DFT results

Calculations on Au₂InGaO₄ (P3̄m1) (temperature: 600, bands: hse06, doping: 21) with Boltzmann transport at a constant relaxation time (r2SCAN's bands fitted to HSE06's, with spin-orbit coupling) yield a peak thermoelectric power factor (PF) for holes at 600 K with a constant relaxation time of 10 fs of 90.5 μW/(cm K²), a doping-optimized p-type power factor along the most favorable axis at 600 K for a 10 fs scattering time of 128.7 μW/(cm K²) and a p-type power factor anisotropy at 600 K (best-axis peak over worst-axis value at the same doping) of 9.1.

With Boltzmann transport at a constant relaxation time (r2SCAN's bands fitted to HSE06's, with spin-orbit coupling), we obtain for CaBi₂Te₄ (R3̄m) (temperature: 600, bands: hse06, doping: 21) a peak thermoelectric power factor (PF) for holes at 600 K with a constant relaxation time of 10 fs of 6.8 μW/(cm K²), a doping-optimized p-type power factor along the most favorable axis at 600 K for a 10 fs scattering time of 9.4 μW/(cm K²) and a p-type power factor anisotropy at 600 K (best-axis peak over worst-axis value at the same doping) of 5.5.